Simulation summary

- tetragonal PbTiO3, tantalum incorporated on the lead sublattice (Ta_{Pb}): DD-RSH-CAM (remark: this charge state isn't settled) shortest Ta–O bond length, q = +3 2.03 Å, displacement of Ta from the lattice site in charge state +3 0.27 Å, shortest Ta–O bond length, q = +2 2.11 Å, displacement of Ta from the lattice site in charge state +2 0.25 Å
- rhombohedral LiNbO3 (R3c), tantalum incorporated on the niobium sublattice (Ta_{Nb}): DD-RSH-CAM shortest Ta–O bond length, q = +4 1.81 Å, displacement of Ta from the lattice site in charge state +4 0.23 Å, shortest Ta–O bond length, q = 0 1.88 Å, displacement of Ta from the lattice site in charge state 0 0.04 Å
- alpha-Ga2O3, tantalum incorporated on the gallium sublattice (Ta_{Ga}): r2SCAN meta-GGA shortest Ta–O bond length, q = +2 1.92 Å, displacement of Ta from the lattice site in charge state +2 0.03 Å, shortest Ta–O bond length, q = +1 1.92 Å, displacement of Ta from the lattice site in charge state +1 0.05 Å
- WO3 (P2_1/c), interstitial tantalum (Ta_{i}): HSE06 hybrid DFT (remark: this charge state isn't settled) shortest Ta–O bond length, q = +5 1.95 Å
- anatase TiO2 (I4_1/amd), tantalum incorporated on the titanium sublattice (Ta_{Ti}): HSE06 hybrid DFT shortest Ta–O bond length, q = +1 1.95 Å, displacement of Ta from the lattice site in charge state +1 0.00 Å
- monoclinic ZrO2, interstitial tantalum (Ta_{i}): r2SCAN meta-GGA shortest Ta–O bond length, q = +5 1.90 Å, shortest Ta–O bond length, q = +4 1.96 Å, shortest Ta–O bond length, q = +3 1.94 Å, shortest Ta–O bond length, q = +2 2.07 Å, shortest Ta–O bond length, q = +1 2.11 Å
- ZnInGaO4 (R3m), tantalum incorporated on the gallium sublattice (Ta_{Ga}): r2SCAN meta-GGA shortest Ta–O bond length, q = +2 1.90 Å, displacement of Ta from the lattice site in charge state +2 0.00 Å
- HfZrO4 (P2_1), tantalum incorporated on the hafnium sublattice (Ta_{Hf}), alloy with ordered site occupancies: DD-RSH-CAM shortest Ta–O bond length, q = +1 1.91 Å, displacement of Ta from the lattice site in charge state +1 0.02 Å, shortest Ta–O bond length, q = 0 2.00 Å, displacement of Ta from the lattice site in charge state 0 0.02 Å, shortest Ta–O bond length, q = -1 2.12 Å, displacement of Ta from the lattice site in charge state -1 0.05 Å
- HfO2 (P4_2/nmc), interstitial tantalum (Ta_{i}): HSE06 hybrid DFT (remark: this charge state isn't settled) shortest Ta–O bond length, q = +5 1.95 Å, shortest Ta–O bond length, q = +3 2.15 Å, shortest Ta–O bond length, q = +1 2.16 Å
- YAG (Y3Al5O12), tantalum incorporated on the yttrium sublattice (Ta_{Y}): DD-RSH-CAM shortest Ta–O bond length, q = +2 2.07 Å, displacement of Ta from the lattice site in charge state +2 0.01 Å, shortest Ta–O bond length, q = +1 2.15 Å, displacement of Ta from the lattice site in charge state +1 0.00 Å, shortest Ta–O bond length, q = 0 2.25 Å, displacement of Ta from the lattice site in charge state 0 0.00 Å
- cubic SrTiO3, tantalum incorporated on the strontium sublattice (Ta_{Sr}): DD-RSH-CAM (remark: this charge state isn't settled) shortest Ta–O bond length, q = +3 1.97 Å, displacement of Ta from the lattice site in charge state +3 0.63 Å, shortest Ta–O bond length, q = +2 1.89 Å, displacement of Ta from the lattice site in charge state +2 0.98 Å
- cubic Y2O3 (Ia-3), interstitial tantalum (Ta_{i}): r2SCAN meta-GGA shortest Ta–O bond length, q = -1 2.32 Å